| Compound | Functional | Remark | Activation barrier from reactants adsorbed at infinite separation [eV] |
|---|---|---|---|
| reaction Ru(EtCp)* + O* → Ru(cyclo[C(CHCH3)CHCHCHCH])* + OH* on Ru(10-11) | optB88-vdW//rev-vdW-DF2 | the same calculation in rev-vdW-DF2 missed its lab check; the barrier may be too low, as DFT didn't follow the whole path | 1.46 |
| elementary step CH3CH* + O* → CH3C* + OH* on Mo(321) | RPBE//rev-vdW-DF2 | - | 1.08 |